DFT results

With DFT (r2SCAN), we obtain for an ultrathin sheet of ZrTeS4 an electron affinity of 4.78 eV.

With DFT (r2SCAN), we obtain for the (010) surface of GaAl2Sb3 (Cc) (13.0 Å film) an electron affinity of 4.07 eV.

With DFT (r2SCAN), we obtain for the (1 0 0) face of hafnium tungsten oxide HfWO4 (P4/nmm, No. 129) (slab thickness = 3.5 Å) an electron affinity of 3.60 eV.

Calculations on a sheet of CoO8Cl2 with MS1 yield an electron affinity of 5.52 eV.

Calculations on the (0 0 1) face of lithium hexafluorostannate (Li2SnF6) (P42/mnm, No. 136) (slab thickness = 4.6 Å) with DFT (r2SCAN) yield an electron affinity of 2.59 eV.

With hybrid DFT (HSE06), we obtain for FeLiSi2O6(0 0 1) (C2/c, No. 15) (slab thickness = 9.9 Å) (remark: not the ground state) an electron affinity of 5.29 eV.

Calculations on S substituting for I in a sheet of SrHI (1 in 8) with DFT (LDA) yield an electron affinity of 5.95 eV.

Calculations on the (0 1 0) face of zinc metasilicate (ZnSiO3) (Pnc2, No. 30) (slab thickness = 14.4 Å) with optB88-vdW yield an electron affinity of 3.80 eV.

Calculations on RbBS3(0 0 1) (P21/c, No. 14) (slab thickness = 5.6 Å) with r²SCAN+D3(BJ) yield an electron affinity of 2.48 eV.

With DFT (PBEsol), we obtain for the (1 1 0) face of beryllium zinc telluride BeZnTe2 (I-42d, No. 122) (slab thickness = 8.3 Å) an electron affinity of 3.38 eV.

With HSEsol, we obtain for the (010) surface of LaPTe (Pnma) (4.0 Å film) an electron affinity of 4.41 eV.

Calculations on the (11-20) surface of CaZnPH (R-3m) (9.9 Å film) with vdW-DF3-opt1 yield an electron affinity of 3.12 eV.

With mBEEF, we obtain for the (1 0 0) face of thallium mercury tin telluride Tl2HgSnTe4 (I-42m, No. 121) (slab thickness = 12.6 Å) an electron affinity of 4.72 eV.

With SOGGA, we obtain for the (100) surface of Ba2CuGe2O7 (P-421m) (4.2 Å film) an electron affinity of 3.71 eV.

Calculations on the (11-20) face of lanthanum fluoroselenide (LaSeF) (P63/mmc, No. 194) (slab thickness = 4.2 Å) with DFT (LDA) yield an electron affinity of 4.46 eV.

Calculations on the (100) surface of SnSeTe (C2/m) (5.8 Å film) with DFT (PBEsol) yield an electron affinity of 5.52 eV.

With hybrid DFT (HSE06), we obtain for the (10-10) surface of K2AgNiBr6 (R-3) (6.3 Å film) (remark: doubtful) an electron affinity of 6.36 eV.

Calculations on the (0 1 0) face of thallium gallium oxide TlGaO2 (Ima2, No. 46) (slab thickness = 8.0 Å) with DFT (r2SCAN) yield an electron affinity of 2.43 eV.

With r²SCAN+rVV10, we obtain for a sheet of ZrSnSe4 an electron affinity of 5.59 eV.

Calculations on the (010) surface of BaCF (C2/m) (10.8 Å film) with HISS yield an electron affinity of 0.71 eV.

With LDA+U, we obtain for the (11-20) face of barium manganese tungsten oxide BaMnWO6 (P312, No. 149) (slab thickness = 7.6 Å) an electron affinity of 5.08 eV.

With DFT (LDA), we obtain for the (010) surface of BaCuSbSe3 (P21/m) (8.2 Å film) an electron affinity of 3.39 eV.

With DFT (LDA), we obtain for a sheet of P2S3 (Pmn21) (2 layers) an electron affinity of 3.76 eV.

With DFT (PBEsol), we obtain for the (1 1 0) face of cesium potassium rhodium chloride Cs2KRhCl6 (Fm-3m, No. 225) (slab thickness = 14.9 Å) an electron affinity of 3.95 eV.

Calculations on 2H-aluminum monophosphide(11-20) (slab thickness = 7.7 Å) with HSE06@PBE yield an electron affinity of 3.58 eV.

Calculations on a sheet of CaMgP2Se6 (R3) (1 layer) with DFT (LDA) yield an electron affinity of 4.31 eV.

Calculations on the (11-20) face of rubidium lithium palladium fluoride RbLiPdF6 (P312, No. 149) (slab thickness = 10.5 Å) with hybrid DFT (HSE06) yield an electron affinity of 7.01 eV.

With DFT (r2SCAN), we obtain for CdBeSSe(11-20) (P3m1, No. 156) (slab thickness = 9.5 Å) an electron affinity of 3.46 eV.

Calculations on TiSiC2(11-20) (P3m1, No. 156) (slab thickness = 8.1 Å) with WC yield an electron affinity of 3.11 eV.

Calculations on cotunnite-type manganous fluoride(0 0 1) (slab thickness = 10.3 Å) with N12 (remark: not the ground state; doubtful: the cells may differ in a second way, such as a distortion that only some of them made, so their differences needn't come from the stated change) yield an electron affinity of 3.97 eV.

Calculations on a film with its surfaces parallel to the (110) planes of Ga2Cs2As2O (approximately 8 Å thick, indexed in the ordered unit cell, with K on the outermost Cs sites) with TASK yield an electron affinity of 0.88 eV.

Calculations on the (0 0 1) face of barium phosphide Ba5P4 (Cmce, No. 64) (slab thickness = 8.3 Å) with DFT (PBEsol) yield an electron affinity of 1.32 eV.